First-principles data

h-BN (space group P63/mmc), Mg on B's site next to a vacancy of N, at the measured lattice, charge +1, spin 1/2, about Cs symmetry, nucleus: N with 2 B at 1.42 Å and 1 Mg at 1.98 Å, with the most spin, mean of 2 alike
functional: r2SCAN on HSE06 geometries
quadrupole coupling eQVzz/h of ¹⁴N: 2.04 MHz
net spin on the atom (in its Voronoi cell): 0.390 electrons

2H-aluminum nitride, complex of a vacancy on the N sublattice and Al-site Ge, charge +1, spin 1/2, about Cs symmetry, nucleus: N with 4 Al at 1.86 to 1.92 Å, 4.36 Å from the atom with the most spin, mean of 2 alike
functional: r2SCAN on HSE06 geometries
quadrupole coupling eQVzz/h of ¹⁴N: 0.40 MHz
net spin on the atom (in its Voronoi cell): 0.027 electrons

β-gallium oxide (space group C2/m), complex of O-site N and Ga-site Ge, charge +1, spin 1/2, on the Ga site with 4 O at a mean 1.84 Å and the O site with 3 Ga at a mean 1.87 Å, about C1 symmetry, nucleus: N with 1 Ge at 1.83 Å and 2 Ga at 1.91 to 2.01 Å, part of the defect and with the most spin
functional: r2SCAN on HSE06 geometries
quadrupole coupling eQVzz/h of ¹⁴N: 3.48 MHz
net spin on the atom (in its Voronoi cell): 0.841 electrons

beta-silicon nitride, Si-site Ag, charge -2, spin 1/2, about Cs symmetry, nucleus: N with 2 Si at 1.65 Å and 1 Ag at 2.05 Å, 2.05 Å from the atom with the most spin
functional: r2SCAN on HSE06 geometries
quadrupole coupling eQVzz/h of ¹⁴N: -1.86 MHz
net spin on the atom (in its Voronoi cell): 0.100 electrons